Computed values

rhombohedral MgAlInGeO6 (R3, #146) | MACE-MPA-0 (machine-learned potential) | lowest optical phonon at the zone centre (negative if imaginary): 176.6 cm⁻¹
rhombohedral Fe2InTaO6 (R3, #146) | PET-OMat-S (machine-learned potential) | lowest optical phonon at the zone centre (negative if imaginary): 117.9 cm⁻¹